Computed values

formula & space group & case & functional & result & experimental value \\
\hline
C15 NbCo2 & Fd-3m & - & r2SCAN meta-GGA & E$_{form}$ -0.1 eV per atom & formation enthalpy -13.7 kcal/mol (298 K) \\
Ag1 Al1 S1 Te1 & Cc, monoclinic & - & r²SCAN+rVV10 & E$_{form}$ -0.6 eV per atom & - \\
intermetallic TbNiIn$_2$ & Cmcm, orthorhombic & (041) face, no spin & r²SCAN+rVV10 & work function Φ 3.9 eV & - \\
WMo & Fd-3m & - & r2SCAN meta-GGA & E$_{form}$ 0.0 eV per atom & - \\
LiNbO3-type ZnSnO$_3$ & - & - & PBE0 & electronic band gap at the PBE0 level 3.83 eV & band gap 3.4 eV \\
S1 Te1 Zn2 & I-42d, tetragonal & - & r2SCAN meta-GGA & largest principal value of the r2SCAN BTE lattice thermal conductivity tensor at 300 K 14.24 W/m-K & - \\
intermetallic BaLaBi & I4/mmm, tetragonal & - & r2SCAN meta-GGA & ⟨ε$_2$^inter⟩ (λ = 800–2500 nm) 11.3; average 700–1350 nm optical absorption per particle volume for a small spherical nanoparticle in water 9.11 μm² per μm³; average 400–700 nm optical absorption per particle volume for a small spherical nanoparticle in water 14.5 μm² per μm³ & - \\
palladium indium arsenide (Pd$_2$InAs) & P2$_1$/c, monoclinic & - & r2SCAN meta-GGA & magnetization M 0.0 μ_B/atom & - \\
olivine-type Mg$_2$SnSe$_4$ & - & - & r2SCAN meta-GGA & magnetization M 0.0 μ_B/atom & - \\
MnSiO3 & P21/c & - & r²SCAN+U & E$_{form}$ -2.7 eV per atom & MnSiO3 (rhodonite, P-1): formation enthalpy -1319.3 kJ/mol (298.15 K) \\
beryllium zinc tin arsenide (BeZnSn$_2$As$_4$) & I-4, tetragonal & (110) face & r2SCAN meta-GGA & surface energy 0.7 J m-2 & - \\
Bi2 O2 Se1 & I4/mmm, tetragonal & - & AMSET without the carriers' screening of phonons (r²SCAN's bands fitted to HSE06's, with spin-orbit coupling) & polar optical phonon (POP) fraction of intrinsic hole scattering at 900 K 88 %; p-type power factor anisotropy at 900 K (AMSET, best-axis peak over worst-axis value at the same doping) 10.8; peak thermoelectric power factor (PF) for holes along the most favorable axis calculated with AMSET at 900 K 27.2 μW/(cm K²); hole conductivity σ$_p$ from AMSET (10¹⁹ holes/cm³, 900 K) 5 S/cm; AMSET carrier mobility at a p-type doping level of 10¹⁹ cm⁻³ and T = 900 K 3 cm2/V·s & - \\